First-principles data

Calculations on AuCuZr6 in Pm-3 with r²SCAN yield a 4d orbital population per Zr atom (occupied states) of 3.2, an EF-referenced center of mass of the occupied Zr 4d partial DOS of -1.27 eV, a 3d orbital population per Cu atom (occupied states) of 9.6, an EF-referenced center of mass of the occupied Cu 3d partial DOS of -3.00 eV, a 5d orbital population per Au atom (occupied states) of 9.4 and an EF-referenced center of mass of the occupied Au 5d partial DOS of -5.14 eV.
Calculations on Tl2AcReO6 in C2/m with r²SCAN yield a 6s orbital population per Tl atom (occupied states) of 1.7, a centroid of the occupied Tl 6s PDOS (E_VBM = 0) of -3.44 eV, a 6p orbital population per Tl atom (occupied states) of 0.5, a centroid of the occupied Tl 6p PDOS (E_VBM = 0) of -2.81 eV, a 6d orbital population per Ac atom (occupied states) of 1.2 and a centroid of the occupied Ac 6d PDOS (E_VBM = 0) of -3.64 eV.
Calculations on RbCaGaTe3 in Cmcm with r²SCAN+rVV10 yield a 4p orbital population per Rb atom (occupied states) of 6.0, a centroid of the occupied Rb 4p PDOS (E_VBM = 0) of -11.20 eV, a 4s orbital population per Ga atom (occupied states) of 1.2, a centroid of the occupied Ga 4s PDOS (E_VBM = 0) of -6.81 eV, a 4p orbital population per Ga atom (occupied states) of 2.0 and a 5s orbital population per Te atom (occupied states) of 1.8.
With r²SCAN, we obtain for InNb4C2P in P-6m2 a 2p orbital population per C atom (occupied states) of 3.2, an EF-referenced center of mass of the occupied C 2p partial DOS of -4.73 eV, a 3p orbital population per P atom (occupied states) of 3.6 and an EF-referenced center of mass of the occupied P 3p partial DOS of -4.28 eV.
With r²SCAN+rVV10, we obtain for La4Bi2SbN2 in C2/m a 2p orbital population per N atom (occupied states) of 3.8 and an EF-referenced center of mass of the occupied N 2p partial DOS of -2.34 eV.
With r²SCAN, we obtain for K2AmTe3O12 in R-3m a 3p orbital population per K atom (occupied states) of 6.0, a centroid of the occupied K 3p PDOS (E_VBM = 0) of -12.98 eV, a 6d orbital population per Am atom (occupied states) of 1.4, a centroid of the occupied Am 6d PDOS (E_VBM = 0) of -3.81 eV, a 5f orbital population per Am atom (occupied states) of 5.9 and a centroid of the occupied Am 5f PDOS (E_VBM = 0) of -1.07 eV.
Calculations on YGdCBr2 in P3m1 with r²SCAN+rVV10 yield a 4p orbital population per Br atom (occupied states) of 5.3 and a centroid of the occupied Br 4p PDOS (E_VBM = 0) of -3.23 eV.
Calculations on MnPdCu2 in P4/mmm with r²SCAN yield a 3d orbital population per Mn atom (occupied states) of 5.5, an EF-referenced center of mass of the occupied Mn 3d partial DOS of -3.54 eV, a 4d orbital population per Pd atom (occupied states) of 9.4, an EF-referenced center of mass of the occupied Pd 4d partial DOS of -3.65 eV, a 3d orbital population per Cu atom (occupied states) of 9.8 and an EF-referenced center of mass of the occupied Cu 3d partial DOS of -3.14 eV.